Calculated properties

With rev-vdW-DF2//r2SCAN+rVV10, we obtain for the reaction Ru(tmm)(CO)3 → Ru(tmm)(CO)2* + CO* (Ru(tmm)(CO)3 = tricarbonyl(trimethylenemethane)ruthenium) at a full inhibitor layer of diethyl disulfide (bound by Et2S2 → 2 C2H5S*; 2.8 per nm²) on clean TiN(100) surface (A = 1.78 nm² per cell) (remark: not checked against measurements) a TS energy relative to separated reactants of 2.11 eV, a ΔETS = ETS(with inhibitor) − ETS(without inhibitor), best site on each surface of 2.41 eV and a reaction energy from the separated reactants to the adsorbed products of 0.90 eV.